Calculated properties

Ni at the (20-21)[1-210] symmetric tilt grain boundary in hcp Ru, substituting for Ru 1.2 Å from the boundary plane, one solute atom per 0.72 nm² by r2SCAN meta-GGA (remark: this method missed its lab check) → segregation energy ΔE<sub>seg</sub> from a bulk Ru substitutional site (negative if bound) -0.41 eV